compound  symmetry  system  functional  remark  result
P2Sc3  No. 62  (010) face, 5.6-Å-thick slab  r2SCAN meta-GGA  -  work function 3.54 eV
GeSb4Se4  No. 164  -  DFT (PBEsol)  -  calculated energy separation between the highest filled and lowest empty states 0.000 eV
BiO2  No. 52  N-on-O substitution (NO) (2-fold site), site fraction 1/32  r2SCAN meta-GGA  -  net spin magnetisation per cell 1 μ_B; highest spin moment of any atom 0.849 μ_B
In2Pt  No. 225  -  DFT-LDA  -  density of states within about 0.4 eV of the Fermi energy 0.372 states/eV per atom
ordered Hf1.5Zr1.5Ir2Cu  No. 12  -  SCAN+rVV10  -  density of states within about 0.4 eV of the Fermi energy 0.574 states/eV per atom
BiO6Ru2  No. 162  -  MACE-MPA-0 (machine-learned potential)  -  Voigt–Reuss–Hill shear modulus 35.29 GPa; VRH Young's modulus 93.95 GPa; C11 160.4 GPa; C12 87.26 GPa; C13 69.25 GPa; C33 99.50 GPa
AsKRb2  No. 194  -  HSE06 hybrid DFT  -  enthalpy of formation -0.33 eV atom⁻¹
K2P2Si  No. 72  Al-on-Si substitution (AlSi), site fraction 1/6  PET-OMAD-S (machine-learned potential)  -  substitution energy E_sub 0.10 eV
HgGaSbTe  R3m  (11-20) surface, 8.9 Å film  r2SCAN meta-GGA  -  γ_surf 0.29 J/m^2
Cu7Ir  No. 123  neutral Cu-site vacancy (VCu) (site 3 of 4), Cu-rich environment, 32 atoms per supercell  r2SCAN meta-GGA  -  E_form 1.47 eV
Al2Cu2Zn  No. 59  (100) face, 4.1-Å-thick slab  HISS  doubtful  density of states within about 0.2 eV of the Fermi energy 0.342 states/eV per atom
Ga12PdY4  No. 229  Sc-on-Y substitution (ScY), 12.5% Sc-doped  HSE06 hybrid DFT  doubtful  density of states within about 0.4 eV of the Fermi energy 0.203 states/eV per atom
Mg2Th  No. 227  neutral Mg on the Th site (MgTh), 24-atom simulation cell  HSE06 hybrid DFT  -  density of states within about 0.4 eV of the Fermi energy 0.791 states/eV per atom
ordered Ga0.5Al0.5P  No. 12  -  r2SCAN+D4  -  average volume per atom 20.5 Å3/atom
GeTh2  -  (101) thin film, slab thickness of about 12 Å  HSE06 hybrid DFT  -  work function 2.94 eV
Zr6PtGe2  P31m  neutral Zr vacancy (11-fold site), 27-atom cell  r2SCAN meta-GGA  -  density of states within about 0.4 eV of the Fermi energy 0.956 states/eV per atom